{"compound": "tetragonal AgBS₂", "space_group": "I-42d", "method": "GGA-PBE", "electron effective mass m* [m_e]": 0.38}
{"compound": "tetragonal BaZrO₃", "space_group": "I4/mcm", "system": "-1.5% [001] uniaxial strain, lateral dimensions fixed", "method": "r²SCAN", "electron effective mass m* [m_e]": 0.51}
{"compound": "ScGa2AlN4", "space_group": "Pm", "method": "revPBE", "electron effective mass m* [m_e]": 0.27}
{"compound": "orthorhombic KCNSe", "space_group": "Pbcm", "method": "LAK", "electron effective mass m* [m_e]": 0.84}
{"compound": "In₂ClBr", "system": "freestanding sheet, strained +1% along both in-plane axes", "method": "GGA-PBE", "electron effective mass m* [m_e]": 0.33}
{"compound": "orthorhombic BaPbZr₂O₆", "space_group": "Amm2", "method": "GGA-PBE", "electron effective mass m* [m_e]": 0.62}
{"compound": "Zn2Cd2SeTe3", "space_group": "C2", "method": "GGA-PBEsol", "electron effective mass m* [m_e]": 0.07}
{"compound": "trigonal Al₄SeS₃", "space_group": "P3m1", "method": "revPBE+D3(BJ)", "electron effective mass m* [m_e]": 0.49}
{"compound": "orthorhombic W₃MoSe₆Te₂", "space_group": "Pmm2", "system": "+2% [001] uniaxial strain, lateral dimensions fixed", "method": "LDA", "remark": "doubtful: the k-points may have missed a band edge, or a crossing of bands", "electron effective mass m* [m_e]": 0.63}
{"compound": "monoclinic SiGe₅N₈", "space_group": "Cc", "method": "GGA-PBE", "electron effective mass m* [m_e]": 0.31}
{"compound": "trigonal InAlSb₂", "space_group": "P3m1", "system": "in the unit cell of GaAlSb₂", "method": "GGA-PBE", "electron effective mass m* [m_e]": 0.17}
{"compound": "orthorhombic GeSi₂O₆", "space_group": "C222", "method": "PBE+D3(BJ)", "electron effective mass m* [m_e]": 0.55}
{"compound": "alpha-quartz SiO2", "space_group": "P3221", "observed": "SiO2 (amorphous): electron mass 0.5 m_e (film, tunnelling effective mass, thermally grown thin oxide, Fowler-Nordheim tunnelling)", "method": "PW91", "electron effective mass m* [m_e]": 0.51}
{"compound": "orthorhombic La₂ScAl₃O₉", "space_group": "Cmmm", "method": "r²SCAN", "electron effective mass m* [m_e]": 0.95}
{"compound": "K2NiF4-type Sr₂SnO₄", "space_group": "I4/mmm", "method": "vdW-DF-cx", "electron effective mass m* [m_e]": 0.36}
{"compound": "trigonal GaAlN₂", "space_group": "P3m1", "system": "+1% strain applied along the [1-100] axis", "method": "GLLB-SC", "electron effective mass m* [m_e]": 0.25}
{"compound": "BaK2S2", "space_group": "P-3m1", "system": "-0.5% uniaxial strain along [11-20]", "method": "r²SCAN+rVV10", "electron effective mass m* [m_e]": 0.36}
{"compound": "monoclinic GaAlO₃", "space_group": "Cm", "method": "LDA", "electron effective mass m* [m_e]": 0.31}
{"compound": "orthorhombic Y₂TaNbO₈", "space_group": "C222", "method": "GGA-PBE", "remark": "doubtful", "electron effective mass m* [m_e]": 0.50}
{"compound": "rhombohedral In₂GaAlO₆", "space_group": "R3", "system": "+2% [0001] uniaxial strain, lateral dimensions fixed", "method": "mBJ", "electron effective mass m* [m_e]": 0.32}
{"compound": "monoclinic Mg₂GeSiN₄", "space_group": "Pc", "system": "+1.5% strain applied along the [010] axis", "method": "revPBE+D3", "electron effective mass m* [m_e]": 0.29}
{"compound": "tetragonal Hf₂ZrTiO₈", "space_group": "P-42m", "method": "LDA", "remark": "doubtful", "electron effective mass m* [m_e]": 1.89}
{"compound": "monoclinic Cu₂BiSbS₄", "space_group": "P2₁/m", "method": "GGA-PBE", "electron effective mass m* [m_e]": 0.48}
{"compound": "cubic ThO₂", "space_group": "Fm-3m", "method": "r²SCAN+D3(BJ)-ATM", "electron effective mass m* [m_e]": 1.56}
{"compound": "monoclinic Mg₅CdO₆", "space_group": "Cm", "system": "in the unit cell of Mg₅ZnO₆", "method": "LDA", "electron effective mass m* [m_e]": 0.34}
{"compound": "monoclinic YGaAl₄N₆", "space_group": "Cm", "method": "GGA-PBE", "electron effective mass m* [m_e]": 0.29}
{"compound": "trigonal ScAl₃O₆", "space_group": "P-3m1", "system": "pressurized to 12 GPa", "method": "GGA-PBE", "electron effective mass m* [m_e]": 1.87}
{"compound": "Sc2Ga2AlN5", "space_group": "C2/m", "method": "r²SCAN", "electron effective mass m* [m_e]": 0.51}
{"compound": "hexagonal Ba₂H₃NO₆", "space_group": "P-62m", "method": "r²SCAN", "electron effective mass m* [m_e]": 3.39}
{"compound": "monoclinic Cd₄HfSnO₈", "space_group": "P2/m", "system": "pressurized to 2.5 GPa", "method": "r²SCAN", "electron effective mass m* [m_e]": 0.23}
{"compound": "trigonal Sn₃S₄Se₂", "space_group": "P-3m1", "method": "PBE+D3(BJ)", "electron effective mass m* [m_e]": 0.35}
{"compound": "SnSiO4", "space_group": "P2", "system": "-0.75% uniaxial strain along [010]", "method": "GGA-PBE", "electron effective mass m* [m_e]": 0.51}